Computed values

formula	symmetry	case	theory	remark	result
In2Al5As5Sb2	R3m	-	HISS+SOC	-	theoretical minimum direct band gap 1.325 eV
NiRh₅	P4/mmm	+2% uniaxial strain along [001], other dimensions held	r²SCAN	-	DOS near EF (about ±0.2 eV) 1.413 states/eV per atom; strain energy Es 6.403 meV per atom; uniaxial normal stress (compression negative) 7.345 GPa
Hg2Zn2Se3Te	Cm	-2.4% biaxial strain in the (001) plane	GGA-PBEsol	without LO-TO splitting	highest-frequency Γ mode without LO–TO splitting 221 cm-1
zinc-blende CdTe	F4̄3m	+4.5% uniaxial strain along [110], other dimensions held	SCAN+rVV10	-	strain energy Es 12.08 meV per atom; uniaxial normal stress (compression negative) 2.838 GPa